Calculated properties

| Crystal | Case | Theory | Remark | ETS − E(separated reactants) [eV] | Activation barrier from the adsorbed state [eV] | Shift of the transition-state energy by the inhibitor, inhibited less uninhibited surface, each at its best site [eV] |
|---|---|---|---|---|---|---|
| a-Si3N4 with an areal density of 4.3 per nm² for NH2 and 4.3 per nm² for NH | reaction N-H* + Hf(MeCp)2Me(OMe) → N-Hf(MeCp)2(OMe)* + CH4 (Hf(MeCp)2Me(OMe) = methoxo(methyl)bis(methylcyclopentadienyl)hafnium) at a full inhibitor layer of acetylacetone (enol) (bound by Hacac + NH2* → C5H7O2* + NH3; 3.4 per nm²), less one molecule per cell,, slab cell with a surface area of 1.16 nm² | HSE06-D3(BJ)//r²SCAN+rVV10 | not checked against measurements; an unconfirmed saddle; its edge-sharing tetrahedra may be unusually reactive; one patch of a glass that a learned potential made; the slab has a lower form | 1.49 | 2.43 | 1.57 |